Simulation summary

orthorhombic titanium monosilicide [Cmmm], (010) surface, 10.5 Å film
functional: SevenNet-l3i5 (machine-learned potential)
surface energy: 1.2 J/m²

orthorhombic Al2SeS [Pmn21], (100) surface, 11.2 Å film
functional: DFT-PBE
surface energy: 0.6 J/m²

Ba2S3 [I41md], (110) surface, 4.2 Å film
functional: DFT (r2SCAN)
surface energy: 0.4 J/m²

Sn4As3 [R-3m], (10-11) surface, 10.6 Å film
functional: DFT (r2SCAN)
remark: doubtful: it includes the strain energy of another functional's geometry
surface energy: 0.5 J/m²

IrGe [Pnma], (001) surface, 6.3 Å film
functional: DFT (r2SCAN)
surface energy: 1.6 J/m²

orthorhombic HfSnO4 [Pnc2], (010) surface, 9.8 Å film
functional: DFT-PBE
surface energy: 1.8 J/m²

hexagonal rhodium monoboride [P63/mmc], (10-10) surface, 11.6 Å film
functional: MACE-MPA-0 (machine-learned potential)
surface energy: 2.6 J/m²

CoPtCu [P3m1], (11-20) surface, 4.0 Å film
functional: DFT-PBEsol
surface energy: 2.3 J/m²